[DFT-r2SCAN] Cd2PtPuO6 (cadmium platinum plutonium oxide) (space group C2/m): Pu–O nearest-neighbor distance = 1.88 Å, Pt–O nearest-neighbor distance = 1.99 Å, Cd–O nearest-neighbor distance = 2.18 Å
[r2SCAN+rVV10] HgUI4 (space group C2/c): U–I nearest-neighbor distance = 2.88 Å, nearest-neighbour Hg–Hg distance = 3.39 Å
[DFT-r2SCAN] Pd-Ag-Bi compound PdAg2Bi (space group F-43m): nearest-neighbour Ag–Ag distance = 2.93 Å, Pd–Ag nearest-neighbor distance = 2.93 Å, Pd–Bi nearest-neighbor distance = 2.93 Å
[DFT-r2SCAN] Ti3PN2 (space group P63/mmc): Ti–N nearest-neighbor distance = 2.11 Å, Ti–P nearest-neighbor distance = 2.49 Å
[DFT-r2SCAN] HfZr2N3 (hafnium zirconium nitride) (space group Immm): Hf–N nearest-neighbor distance = 2.24 Å, Zr–N nearest-neighbor distance = 2.28 Å
[r2SCAN+rVV10] Rb2ZrS3 (rubidium zirconium sulfide) (space group Cmcm): Zr–S nearest-neighbor distance = 2.35 Å, Rb–S nearest-neighbor distance = 3.32 Å
[DFT-r2SCAN] Pd3Cu3Al2 (space group Pmmm): nearest-neighbour Cu–Cu distance = 2.58 Å, Pd–Al nearest-neighbor distance = 2.60 Å, Pd–Cu nearest-neighbor distance = 2.61 Å
[r2SCAN+U] BiFeO3 (bismuth iron oxide) (space group R-3c): Fe–O nearest-neighbor distance = 2.01 Å, Bi–O nearest-neighbor distance = 2.32 Å
[r2SCAN+U] K2CoF6 (space group Fm-3m): Co–F nearest-neighbor distance = 1.79 Å, K–F nearest-neighbor distance = 2.86 Å
[DFT-r2SCAN] La-Cu-Zn compound LaCu2Zn3 (space group P6/mmm): Cu–Zn nearest-neighbor distance = 2.60 Å, La–Cu nearest-neighbor distance = 3.04 Å
[DFT-r2SCAN] Cm(SO4)F (space group Pnma): S–O nearest-neighbor distance = 1.45 Å, Cm–F nearest-neighbor distance = 2.28 Å
[r2SCAN+rVV10] C22H38O6 (space group P1): H–O nearest-neighbor distance = 0.98 Å, C–H nearest-neighbor distance = 1.08 Å, C–O nearest-neighbor distance = 1.41 Å
[DFT-r2SCAN] Rb3YF7 (space group Cm): nearest-neighbour F–F distance = 1.94 Å, Y–F nearest-neighbor distance = 2.16 Å, Rb–F nearest-neighbor distance = 2.74 Å
[r2SCAN+U] Ni3(P2O7)2 (space group P21/c): P–O nearest-neighbor distance = 1.48 Å, Ni–O nearest-neighbor distance = 1.88 Å
[r2SCAN+rVV10] Na2U2HfSe6 (sodium uranium hafnium selenide) (space group C2/m): Hf–Se nearest-neighbor distance = 2.70 Å, U–Se nearest-neighbor distance = 2.91 Å, Na–Se nearest-neighbor distance = 2.96 Å
[DFT-r2SCAN] Ta-Co-Ru-Zn compound TaCoRuZn (space group F-43m): Co–Zn nearest-neighbor distance = 2.60 Å, Ta–Co nearest-neighbor distance = 2.60 Å, Ta–Ru nearest-neighbor distance = 2.60 Å
[r2SCAN+rVV10] Ba3CeMnS6 (barium cerium manganese sulfide) (space group R-3c): Mn–S nearest-neighbor distance = 2.58 Å, Ce–S nearest-neighbor distance = 2.75 Å, Ba–S nearest-neighbor distance = 3.15 Å
[DFT-r2SCAN] La-Ni-Au compound La6NiAu2 (space group P21/c): La–Ni nearest-neighbor distance = 2.70 Å, La–Au nearest-neighbor distance = 3.07 Å
[r2SCAN+rVV10] ordered CsI0.75Br0.25 (space group Cmmm): Cs–Br nearest-neighbor distance = 3.69 Å, Cs–I nearest-neighbor distance = 3.78 Å
[DFT-r2SCAN] Tm-Pd-Sn compound TmPdSn (space group P-62m): Pd–Sn nearest-neighbor distance = 2.76 Å, Tm–Pd nearest-neighbor distance = 3.00 Å
[r2SCAN+rVV10] Rb2LiPuBr6 (rubidium lithium plutonium bromide) (space group P21/c): Li–Br nearest-neighbor distance = 2.71 Å, Pu–Br nearest-neighbor distance = 2.85 Å, Rb–Br nearest-neighbor distance = 3.43 Å
[DFT-r2SCAN] Y10Ge3As3 (space group P-62m): Y–As nearest-neighbor distance = 2.88 Å, Y–Ge nearest-neighbor distance = 2.90 Å
[DFT-r2SCAN] Ba-Cu-In compound BaCu2In (space group R-3m): Cu–In nearest-neighbor distance = 2.63 Å, Ba–Cu nearest-neighbor distance = 3.18 Å
[r2SCAN+U] Ag2MnFe2(PO4)3 (space group C2/c): P–O nearest-neighbor distance = 1.53 Å, Fe–O nearest-neighbor distance = 1.97 Å, Mn–O nearest-neighbor distance = 2.18 Å, Ag–O nearest-neighbor distance = 2.39 Å
[r2SCAN+U] Ba2NdUO6 (barium neodymium uranium oxide) (space group C2/m): U–O nearest-neighbor distance = 2.16 Å, Nd–O nearest-neighbor distance = 2.36 Å, Ba–O nearest-neighbor distance = 2.67 Å
[DFT-r2SCAN] Pd3ScS4 (palladium scandium sulfide) (space group Pm-3n): Pd–S nearest-neighbor distance = 2.33 Å, Sc–S nearest-neighbor distance = 2.86 Å
[r2SCAN+rVV10] Rb2Ce2MnSe6 (rubidium cerium manganese selenide) (space group C2/m): Mn–Se nearest-neighbor distance = 2.75 Å, Ce–Se nearest-neighbor distance = 2.85 Å, Rb–Se nearest-neighbor distance = 3.42 Å
[r2SCAN+rVV10] KZn2Cl5 (potassium zinc chloride) (space group P21/m): Zn–Cl nearest-neighbor distance = 2.19 Å, K–Cl nearest-neighbor distance = 3.17 Å
[r2SCAN+rVV10] LiH6I (space group Immm): nearest-neighbour H–H distance = 0.75 Å, Li–H nearest-neighbor distance = 2.15 Å, Li–I nearest-neighbor distance = 2.68 Å
[DFT-r2SCAN] NaDyP2S6 (space group P-1): P–S nearest-neighbor distance = 2.01 Å, Dy–S nearest-neighbor distance = 2.77 Å, Na–S nearest-neighbor distance = 2.86 Å
[r2SCAN+rVV10] KGeICl2 (space group P21/m): Ge–Cl nearest-neighbor distance = 2.31 Å, Ge–I nearest-neighbor distance = 2.76 Å, K–Cl nearest-neighbor distance = 3.15 Å
[DFT-r2SCAN] Zn-Ga-Al compound Zn6GaAl12 (space group R-3): Zn–Al nearest-neighbor distance = 2.77 Å, nearest-neighbour Al–Al distance = 2.79 Å, Ga–Al nearest-neighbor distance = 2.81 Å